We ran r²SCAN on Cs1 F8 Rb1 Sb2 (C2, monoclinic) (remark: doubtful) and found that its hole effective mass (harmonic mean over directions) is 4.252 m_0.
We ran optB86b-vdW on ScInN2 (R-3m) (+0.8% biaxial strain in the (0001) plane) and found that its volume is 12.2 Å^3/atom.
When TiV2Si2C5 (P3m1) is calculated with PET-MAD-S 1.6 (machine-learned potential), the incompressibility is 199 GPa.
When trigonal SnGe<sub>6</sub>Si (P3m1) (under 1.5 GPa) is calculated with N12 (remark: without LO-TO splitting), the maximum zone-center phonon frequency (no LO-TO splitting) is 370 cm⁻¹.
When tetragonal Rh<sub>3</sub>CuAl<sub>4</sub> (P4/mmm) is calculated with SevenNet-0 (machine-learned potential), the Hill shear modulus is 33.46 GPa, the Young's modulus E in the Hill approximation is 94.11 GPa, the second-order elastic constant C<sub>11</sub> is 205.9 GPa, the second-order elastic constant C<sub>12</sub> is 156.9 GPa, the second-order elastic constant C<sub>13</sub> is 154.0 GPa and the second-order elastic constant C<sub>33</sub> is 177.0 GPa.
We ran LDA on trigonal BSeF (P3m1) (remark: doubtful) and found that its hole effective mass (harmonic mean over directions) is 0.335 m_0.
When CoAuSn2 (P-3m1) is calculated with GGA-PBEsol, the formation enthalpy is -0.18 eV per atom.
When TiMoRu (P4/nmm) is calculated with MS-B86bl (remark: doubtful: it includes the strain energy of another functional's geometry), the formation enthalpy is -0.26 eV per atom.